DFT results

We ran transition-state theory with Eckart tunneling on PW6B95-D3(BJ)//ωB97X-D3(BJ) on the gas-phase silylation Rh(acac)3 + SiH4 → Rh(SiH3)(acac)2 + Hacac (Hacac: acetylacetone (enol), acac: acetylacetonate) (remark: not checked against measurements; part of the path wasn't followed, so the barrier may be higher) and found that its log10 k at 100 °C (high-pressure limit, k in cm³ molecule⁻¹ s⁻¹) is -29.3, its log10 k at 200 °C (high-pressure limit, k in cm³ molecule⁻¹ s⁻¹) is -25.8, its log10 k at 300 °C (high-pressure limit, k in cm³ molecule⁻¹ s⁻¹) is -23.4 and its log10 k at 400 °C (high-pressure limit, k in cm³ molecule⁻¹ s⁻¹) is -21.8. We ran transition-state theory with Eckart tunneling on PW6B95-D3(BJ)//ωB97X-D3(BJ) on the gas-phase reaction HN(CH3)2 + Si(OCH3)(OSiH3)3 → Si(OH)(OSiH3)3 + N(CH3)3 (second reactant: a molecular model of a methoxy group; surface modeled: silica) (remark: not checked against measurements) and found that its log10 k at 100 °C (high-pressure limit, k in cm³ molecule⁻¹ s⁻¹) is -50.8, its log10 k at 200 °C (high-pressure limit, k in cm³ molecule⁻¹ s⁻¹) is -43.3, its log10 k at 300 °C (high-pressure limit, k in cm³ molecule⁻¹ s⁻¹) is -38.3 and its log10 k at 400 °C (high-pressure limit, k in cm³ molecule⁻¹ s⁻¹) is -34.8. When the gas-phase reaction Si(CH3)3(N(CH3)2) + Si(OH)(OSiH3)3 → Si(OH)(CH3)3 + Si(OSiH3)3(N(CH3)2) (second reactant: a molecular model of a lone silanol; surface modeled: silica) is calculated with transition-state theory with Eckart tunneling on PW6B95-D3(BJ)//ωB97X-D3(BJ) (remark: not checked against measurements; part of the path wasn't followed, so the barrier may be higher), the log10 k at 100 °C (high-pressure limit, k in cm³ molecule⁻¹ s⁻¹) is -29.3, the log10 k at 200 °C (high-pressure limit, k in cm³ molecule⁻¹ s⁻¹) is -27.2, the log10 k at 300 °C (high-pressure limit, k in cm³ molecule⁻¹ s⁻¹) is -25.8 and the log10 k at 400 °C (high-pressure limit, k in cm³ molecule⁻¹ s⁻¹) is -24.7. When the gas-phase reaction Ru(C2H5)Cp(CO) + SiH(OSiH3)3 → RuH(Si(OSiH3)3)(C2H5)Cp(CO) (second reactant: a molecular model of a hydride; surface modeled: silica) is calculated with transition-state theory with Eckart tunneling on r2SCAN-D4//ωB97X-D3(BJ) (remark: not checked against measurements), the log10 k at 100 °C (high-pressure limit, k in cm³ molecule⁻¹ s⁻¹) is -20.1, the log10 k at 200 °C (high-pressure limit, k in cm³ molecule⁻¹ s⁻¹) is -19.2, the log10 k at 300 °C (high-pressure limit, k in cm³ molecule⁻¹ s⁻¹) is -18.6 and the log10 k at 400 °C (high-pressure limit, k in cm³ molecule⁻¹ s⁻¹) is -18.1. We ran transition-state theory with Eckart tunneling on ωB97M-V//ωB97X-D3(BJ) on the gas-phase silylation MoO2Cl2 + SiH2Cl2 → MoO2(SiHCl2)Cl + HCl (remark: not checked against measurements) and found that its log10 k at 100 °C (high-pressure limit, k in cm³ molecule⁻¹ s⁻¹) is -38.6, its log10 k at 200 °C (high-pressure limit, k in cm³ molecule⁻¹ s⁻¹) is -33.5, its log10 k at 300 °C (high-pressure limit, k in cm³ molecule⁻¹ s⁻¹) is -30.1 and its log10 k at 400 °C (high-pressure limit, k in cm³ molecule⁻¹ s⁻¹) is -27.8. We ran transition-state theory with Eckart tunneling on PW6B95-D3(BJ)//ωB97X-D3(BJ) on the gas-phase reaction Mo(CO)5 + cyclo[NHSiH2NHSiH2] → MoH(cyclo[NSiH2NHSiH2])(CO)5 (second reactant: a molecular model of a silazane ring of two Si; surface modeled: silicon nitride) (remark: not checked against measurements; a structure keeps a stray imaginary mode) and found that its log10 k at 100 °C (high-pressure limit, k in cm³ molecule⁻¹ s⁻¹) is -27.1, its log10 k at 200 °C (high-pressure limit, k in cm³ molecule⁻¹ s⁻¹) is -24.5, its log10 k at 300 °C (high-pressure limit, k in cm³ molecule⁻¹ s⁻¹) is -22.8 and its log10 k at 400 °C (high-pressure limit, k in cm³ molecule⁻¹ s⁻¹) is -21.5. When gas-phase abstraction from YCl3 by atomic hydrogen to form YCl2 and HCl is calculated with transition-state theory with Eckart tunneling on PBE0-D3(BJ)//ωB97X-D3(BJ) (remark: not checked against measurements), the log10 k at 100 °C (high-pressure limit, k in cm³ molecule⁻¹ s⁻¹) is -18.8, the log10 k at 200 °C (high-pressure limit, k in cm³ molecule⁻¹ s⁻¹) is -16.4, the log10 k at 300 °C (high-pressure limit, k in cm³ molecule⁻¹ s⁻¹) is -14.9 and the log10 k at 400 °C (high-pressure limit, k in cm³ molecule⁻¹ s⁻¹) is -14.0. When the gas-phase protolysis Pt(MeCp)(CH3)3 + N2H4 → Pt(NH2NH)(CH3)3 + MeCpH (MeCpH: 1-methylcyclopentadiene) is calculated with transition-state theory with Eckart tunneling on ωB97M-V//ωB97X-D3(BJ) (remark: this method missed its lab check on rates), the log10 k at 100 °C (high-pressure limit, k in cm³ molecule⁻¹ s⁻¹) is -31.6, the log10 k at 200 °C (high-pressure limit, k in cm³ molecule⁻¹ s⁻¹) is -28.1, the log10 k at 300 °C (high-pressure limit, k in cm³ molecule⁻¹ s⁻¹) is -25.8 and the log10 k at 400 °C (high-pressure limit, k in cm³ molecule⁻¹ s⁻¹) is -24.2. When the gas-phase reaction Si(OCH3)3(CH2CH2CH3) + C6H5OH → Si(OCH3)2(OC6H5)(CH2CH2CH3) + CH3OH (second reactant: a molecular model of a phenolic hydroxyl; surface modeled: an oxidised carbon mask, or a resist) is calculated with transition-state theory with Eckart tunneling on PBE0-D3(BJ)//ωB97X-D3(BJ) (remark: not checked against measurements), the log10 k at 100 °C (high-pressure limit, k in cm³ molecule⁻¹ s⁻¹) is -28.7, the log10 k at 200 °C (high-pressure limit, k in cm³ molecule⁻¹ s⁻¹) is -26.2, the log10 k at 300 °C (high-pressure limit, k in cm³ molecule⁻¹ s⁻¹) is -24.5 and the log10 k at 400 °C (high-pressure limit, k in cm³ molecule⁻¹ s⁻¹) is -23.4. When the gas-phase protolysis Ru(CH3)Cp(CO)2 + N2H4 → Ru(NH2NH)Cp(CO)2 + CH4 is calculated with transition-state theory with Eckart tunneling on r2SCAN-D4//ωB97X-D3(BJ) (remark: the same calculation in ωB97M-V missed its lab check on rates), the log10 k at 100 °C (high-pressure limit, k in cm³ molecule⁻¹ s⁻¹) is -34.7, the log10 k at 200 °C (high-pressure limit, k in cm³ molecule⁻¹ s⁻¹) is -30.7, the log10 k at 300 °C (high-pressure limit, k in cm³ molecule⁻¹ s⁻¹) is -27.9 and the log10 k at 400 °C (high-pressure limit, k in cm³ molecule⁻¹ s⁻¹) is -25.9. When the gas-phase abstraction Ir(EtCp)(cod) + CH3 → Ir(cyclo[C(CH2CH2)CHCHCHCH])(cod) + CH4 (cod: 1,5-cyclooctadiene) is calculated with transition-state theory with Eckart tunneling on r2SCAN-D4//ωB97X-D3(BJ) (remark: not checked against measurements), the log10 k at 100 °C (high-pressure limit, k in cm³ molecule⁻¹ s⁻¹) is -18.5, the log10 k at 200 °C (high-pressure limit, k in cm³ molecule⁻¹ s⁻¹) is -17.6, the log10 k at 300 °C (high-pressure limit, k in cm³ molecule⁻¹ s⁻¹) is -17.0 and the log10 k at 400 °C (high-pressure limit, k in cm³ molecule⁻¹ s⁻¹) is -16.4. We ran transition-state theory with Eckart tunneling on CCSD(T)//ωB97X-D3(BJ) on the gas-phase conversion of TaF5 to Ta(SiH3)F4 via silylation by SiH4 with release of HF (remark: not checked against measurements; its basis overbinds saddles with such heavy atoms, so the barrier is probably too low) and found that its log10 k at 100 °C (high-pressure limit, k in cm³ molecule⁻¹ s⁻¹) is -39.1, its log10 k at 200 °C (high-pressure limit, k in cm³ molecule⁻¹ s⁻¹) is -33.4, its log10 k at 300 °C (high-pressure limit, k in cm³ molecule⁻¹ s⁻¹) is -29.6 and its log10 k at 400 °C (high-pressure limit, k in cm³ molecule⁻¹ s⁻¹) is -26.9. We ran transition-state theory with Eckart tunneling on PW6B95-D3(BJ)//ωB97X-D3(BJ) on the gas-phase ligand exchange SiF4 + Al(CH3)2Cl → SiClF3 + Al(CH3)2F (remark: not checked against measurements) and found that its log10 k at 100 °C (high-pressure limit, k in cm³ molecule⁻¹ s⁻¹) is -17.4, its log10 k at 200 °C (high-pressure limit, k in cm³ molecule⁻¹ s⁻¹) is -16.8, its log10 k at 300 °C (high-pressure limit, k in cm³ molecule⁻¹ s⁻¹) is -16.4 and its log10 k at 400 °C (high-pressure limit, k in cm³ molecule⁻¹ s⁻¹) is -16.1. We ran transition-state theory with Eckart tunneling on r2SCAN-D4//ωB97X-D3(BJ) on the gas-phase reaction SiCl3(CH2CH2CH3) + cyclo[CH2SiH2CH2SiH2] → SiCl2(CH2CH2CH3)(CH2SiH2CH2SiH2Cl) (second reactant: a molecular model of a carbosilane ring of two Si; surface modeled: a low-k organosilicate) (remark: not checked against measurements) and found that its log10 k at 100 °C (high-pressure limit, k in cm³ molecule⁻¹ s⁻¹) is -41.5, its log10 k at 200 °C (high-pressure limit, k in cm³ molecule⁻¹ s⁻¹) is -36.1, its log10 k at 300 °C (high-pressure limit, k in cm³ molecule⁻¹ s⁻¹) is -32.6 and its log10 k at 400 °C (high-pressure limit, k in cm³ molecule⁻¹ s⁻¹) is -30.1. When the gas-phase ligand exchange ZnCl2 + SiH2Cl2 → ZnHCl + SiHCl3 is calculated with transition-state theory with Eckart tunneling on PBE0-D3(BJ)//ωB97X-D3(BJ) (remark: not checked against measurements), the log10 k at 100 °C (high-pressure limit, k in cm³ molecule⁻¹ s⁻¹) is -24.6, the log10 k at 200 °C (high-pressure limit, k in cm³ molecule⁻¹ s⁻¹) is -22.3, the log10 k at 300 °C (high-pressure limit, k in cm³ molecule⁻¹ s⁻¹) is -20.8 and the log10 k at 400 °C (high-pressure limit, k in cm³ molecule⁻¹ s⁻¹) is -19.8. We ran transition-state theory with Eckart tunneling on ωB97M-V//ωB97X-D3(BJ) on the gas-phase addition MoO2Cl2 + HI → MoO(OH)Cl2I (remark: not checked against measurements; may be far slower at low pressure) and found that its log10 k at 100 °C (high-pressure limit, k in cm³ molecule⁻¹ s⁻¹) is -23.3, its log10 k at 200 °C (high-pressure limit, k in cm³ molecule⁻¹ s⁻¹) is -21.3, its log10 k at 300 °C (high-pressure limit, k in cm³ molecule⁻¹ s⁻¹) is -19.9 and its log10 k at 400 °C (high-pressure limit, k in cm³ molecule⁻¹ s⁻¹) is -19.0. We ran transition-state theory with Eckart tunneling on ωB97M-V//ωB97X-D3(BJ) on the gas-phase reaction Ru(dmbd)(CO)2 + Si(NH2)(OSiH3)3 → RuH(NHSi(OSiH3)3)(dmbd)(CO)2 (second reactant: a molecular model of an amino group on oxide; surface modeled: silicon oxynitride; dmbd: 2,3-dimethylbutadiene) (remark: not checked against measurements) and found that its log10 k at 100 °C (high-pressure limit, k in cm³ molecule⁻¹ s⁻¹) is -25.2, its log10 k at 200 °C (high-pressure limit, k in cm³ molecule⁻¹ s⁻¹) is -23.7, its log10 k at 300 °C (high-pressure limit, k in cm³ molecule⁻¹ s⁻¹) is -22.7 and its log10 k at 400 °C (high-pressure limit, k in cm³ molecule⁻¹ s⁻¹) is -22.0. When the gas-phase reaction WF6 + SiH3OSiOSiH3 → W(SiF(OSiH3)2)F5 (second reactant: a molecular model of a twofold Si, which is a silylene; surface modeled: silica) is calculated with transition-state theory with Eckart tunneling on PW6B95-D3(BJ)//ωB97X-D3(BJ) (remark: not checked against measurements), the log10 k at 100 °C (high-pressure limit, k in cm³ molecule⁻¹ s⁻¹) is -14.9, the log10 k at 200 °C (high-pressure limit, k in cm³ molecule⁻¹ s⁻¹) is -15.0, the log10 k at 300 °C (high-pressure limit, k in cm³ molecule⁻¹ s⁻¹) is -15.0 and the log10 k at 400 °C (high-pressure limit, k in cm³ molecule⁻¹ s⁻¹) is -15.0. We ran transition-state theory with Eckart tunneling on CCSD(T)//ωB97X-D3(BJ) on BCl3 + SiH3 → BCl2 + SiH3Cl (abstraction, gas phase) (remark: this method's rates of abstraction were about tenfold off measurements) and found that its log10 k at 100 °C (high-pressure limit, k in cm³ molecule⁻¹ s⁻¹) is -21.1, its log10 k at 200 °C (high-pressure limit, k in cm³ molecule⁻¹ s⁻¹) is -19.4, its log10 k at 300 °C (high-pressure limit, k in cm³ molecule⁻¹ s⁻¹) is -18.3 and its log10 k at 400 °C (high-pressure limit, k in cm³ molecule⁻¹ s⁻¹) is -17.4. We ran transition-state theory with Eckart tunneling on PBE0-D3(BJ)//ωB97X-D3(BJ) on MoBr4 + CH3 → MoBr3 + CH3Br (abstraction, gas phase) (remark: not checked against measurements) and found that its log10 k at 100 °C (high-pressure limit, k in cm³ molecule⁻¹ s⁻¹) is -13.7, its log10 k at 200 °C (high-pressure limit, k in cm³ molecule⁻¹ s⁻¹) is -13.3, its log10 k at 300 °C (high-pressure limit, k in cm³ molecule⁻¹ s⁻¹) is -13.1 and its log10 k at 400 °C (high-pressure limit, k in cm³ molecule⁻¹ s⁻¹) is -12.9. When the gas-phase oxidative addition CuCl + SiH2Cl2 → CuH(SiHCl2)Cl is calculated with transition-state theory with Eckart tunneling on r2SCAN-D4//ωB97X-D3(BJ) (remark: the same calculation in ωB97M-V missed its lab check on rates; part of the path wasn't followed, so the barrier may be higher; needs a change of spin, so may be far slower; may be far slower at low pressure; a path in another spin may be far faster), the log10(k∞/cm³ molecule⁻¹ s⁻¹) at 100 °C on the triplet surface is -38.6, the log10(k∞/cm³ molecule⁻¹ s⁻¹) at 200 °C on the triplet surface is -33.3, the log10(k∞/cm³ molecule⁻¹ s⁻¹) at 300 °C on the triplet surface is -29.7 and the log10(k∞/cm³ molecule⁻¹ s⁻¹) at 400 °C on the triplet surface is -27.3. When the protonolysis reaction Zn(C2H5)2(g) + CH3OH(g) → Zn(C2H5)(CH3O)(g) + C2H6(g) is calculated with transition-state theory with Eckart tunneling on ωB97M-V//ωB97X-D3(BJ) (remark: this method missed its lab check on rates), the log10 k at 100 °C (high-pressure limit, k in cm³ molecule⁻¹ s⁻¹) is -22.5, the log10 k at 200 °C (high-pressure limit, k in cm³ molecule⁻¹ s⁻¹) is -20.8, the log10 k at 300 °C (high-pressure limit, k in cm³ molecule⁻¹ s⁻¹) is -19.7 and the log10 k at 400 °C (high-pressure limit, k in cm³ molecule⁻¹ s⁻¹) is -18.8. When the gas-phase reaction SiCl3(CH2CH2CH3) + cyclo[OSiH2OSiH2] → SiCl2(CH2CH2CH3)(OSiH2OSiH2Cl) (second reactant: a molecular model of a siloxane ring of two Si; surface modeled: silica) is calculated with transition-state theory with Eckart tunneling on PBE0-D3(BJ)//ωB97X-D3(BJ) (remark: not checked against measurements), the log10 k at 100 °C (high-pressure limit, k in cm³ molecule⁻¹ s⁻¹) is -20.1, the log10 k at 200 °C (high-pressure limit, k in cm³ molecule⁻¹ s⁻¹) is -19.2, the log10 k at 300 °C (high-pressure limit, k in cm³ molecule⁻¹ s⁻¹) is -18.5 and the log10 k at 400 °C (high-pressure limit, k in cm³ molecule⁻¹ s⁻¹) is -18.0. We ran transition-state theory with Eckart tunneling on PW6B95-D3(BJ)//ωB97X-D3(BJ) on the ligand-exchange pathway from ReCl5 + Si2H6 to ReHCl4 + SiH3SiH2Cl in the gas phase (remark: not checked against measurements; strong spin-orbit coupling is left out) and found that its log10 k at 100 °C (high-pressure limit, k in cm³ molecule⁻¹ s⁻¹) is -20.0, its log10 k at 200 °C (high-pressure limit, k in cm³ molecule⁻¹ s⁻¹) is -18.8, its log10 k at 300 °C (high-pressure limit, k in cm³ molecule⁻¹ s⁻¹) is -18.0 and its log10 k at 400 °C (high-pressure limit, k in cm³ molecule⁻¹ s⁻¹) is -17.4. We ran transition-state theory with Eckart tunneling on ωB97M-V//ωB97X-D3(BJ) on the gas-phase abstraction WCl6 + CH3 → WCl5 + CH3Cl (remark: not checked against measurements; overstated, as the saddle lies below the reactants; strong spin-orbit coupling is left out) and found that its log10 k at 100 °C (high-pressure limit, k in cm³ molecule⁻¹ s⁻¹) is -11.8, its log10 k at 200 °C (high-pressure limit, k in cm³ molecule⁻¹ s⁻¹) is -11.6, its log10 k at 300 °C (high-pressure limit, k in cm³ molecule⁻¹ s⁻¹) is -11.5 and its log10 k at 400 °C (high-pressure limit, k in cm³ molecule⁻¹ s⁻¹) is -11.4. We ran transition-state theory with Eckart tunneling on PW6B95-D3(BJ)//ωB97X-D3(BJ) on the gas-phase abstraction SiH2Cl2 + H → SiHCl2 + H2 and found that its log10 k at 100 °C (high-pressure limit, k in cm³ molecule⁻¹ s⁻¹) is -11.1, its log10 k at 200 °C (high-pressure limit, k in cm³ molecule⁻¹ s⁻¹) is -10.8, its log10 k at 300 °C (high-pressure limit, k in cm³ molecule⁻¹ s⁻¹) is -10.6 and its log10 k at 400 °C (high-pressure limit, k in cm³ molecule⁻¹ s⁻¹) is -10.5. We ran transition-state theory with Eckart tunneling on PBE0-D3(BJ)//ωB97X-D3(BJ) on the gas-phase oxidative addition Ir(acac) + CH3OH → IrH(CH3O)(acac) (acac: acetylacetonate) (remark: the same calculation in ωB97M-V missed its lab check on rates; in ωB97M-V at 300 °C it's limited by collisions, so only an upper bound; overstated, as the saddle lies below the reactants; may be far slower at low pressure) and found that its log10 k at 100 °C (high-pressure limit, k in cm³ molecule⁻¹ s⁻¹) is -9.4, its log10 k at 200 °C (high-pressure limit, k in cm³ molecule⁻¹ s⁻¹) is -9.3, its log10 k at 300 °C (high-pressure limit, k in cm³ molecule⁻¹ s⁻¹) is -9.3 and its log10 k at 400 °C (high-pressure limit, k in cm³ molecule⁻¹ s⁻¹) is -9.5. We ran transition-state theory with Eckart tunneling on PBE0-D3(BJ)//ωB97X-D3(BJ) on the protonolysis reaction SiH3N(CH3)2(g) + HI(g) → SiH3I(g) + HN(CH3)2(g) (remark: the same calculation in ωB97M-V missed its lab check on rates; overstated, as the saddle lies below the reactants) and found that its log10 k at 100 °C (high-pressure limit, k in cm³ molecule⁻¹ s⁻¹) is -10.2, its log10 k at 200 °C (high-pressure limit, k in cm³ molecule⁻¹ s⁻¹) is -10.9, its log10 k at 300 °C (high-pressure limit, k in cm³ molecule⁻¹ s⁻¹) is -11.4 and its log10 k at 400 °C (high-pressure limit, k in cm³ molecule⁻¹ s⁻¹) is -11.8. We ran transition-state theory with Eckart tunneling on PBE0-D3(BJ)//ωB97X-D3(BJ) on the conversion of WO2Cl2 and SiH3N(CH3)2 into WO2(N(CH3)2)Cl and SiH3Cl by ligand exchange in the vapor phase (remark: not checked against measurements) and found that its log10 k at 100 °C (high-pressure limit, k in cm³ molecule⁻¹ s⁻¹) is -17.8, its log10 k at 200 °C (high-pressure limit, k in cm³ molecule⁻¹ s⁻¹) is -17.5, its log10 k at 300 °C (high-pressure limit, k in cm³ molecule⁻¹ s⁻¹) is -17.2 and its log10 k at 400 °C (high-pressure limit, k in cm³ molecule⁻¹ s⁻¹) is -17.0. When the gas-phase oxidative addition of HI to Ni(CO)3 to form NiHI(CO)3 is calculated with transition-state theory with Eckart tunneling on PBE0-D3(BJ)//ωB97X-D3(BJ) (remark: the same calculation in ωB97M-V missed its lab check on rates; one step's saddle wasn't found in DFT; may be far slower at low pressure), the log10 k at 100 °C (high-pressure limit, k in cm³ molecule⁻¹ s⁻¹) is -14.6, the log10 k at 200 °C (high-pressure limit, k in cm³ molecule⁻¹ s⁻¹) is -14.3, the log10 k at 300 °C (high-pressure limit, k in cm³ molecule⁻¹ s⁻¹) is -14.1 and the log10 k at 400 °C (high-pressure limit, k in cm³ molecule⁻¹ s⁻¹) is -13.9. When the gas-phase ligand exchange RuOF4 + SiH3N(CH3)2 → RuO(N(CH3)2)F3 + SiH3F is calculated with transition-state theory with Eckart tunneling on r2SCAN-D4//ωB97X-D3(BJ) (remark: not checked against measurements; in ωB97M-V at 300 °C it's limited by collisions, so only an upper bound; overstated, as the saddle lies below the reactants), the log10 k at 100 °C (high-pressure limit, k in cm³ molecule⁻¹ s⁻¹) is -9.5, the log10 k at 200 °C (high-pressure limit, k in cm³ molecule⁻¹ s⁻¹) is -9.5, the log10 k at 300 °C (high-pressure limit, k in cm³ molecule⁻¹ s⁻¹) is -9.4 and the log10 k at 400 °C (high-pressure limit, k in cm³ molecule⁻¹ s⁻¹) is -9.4. When the gas-phase protolysis TaI5 + CH3OH → Ta(CH3O)I4 + HI is calculated with transition-state theory with Eckart tunneling on ωB97M-V//ωB97X-D3(BJ) (remark: this method missed its lab check on rates), the log10 k at 100 °C (high-pressure limit, k in cm³ molecule⁻¹ s⁻¹) is -13.5, the log10 k at 200 °C (high-pressure limit, k in cm³ molecule⁻¹ s⁻¹) is -13.6, the log10 k at 300 °C (high-pressure limit, k in cm³ molecule⁻¹ s⁻¹) is -13.7 and the log10 k at 400 °C (high-pressure limit, k in cm³ molecule⁻¹ s⁻¹) is -13.7.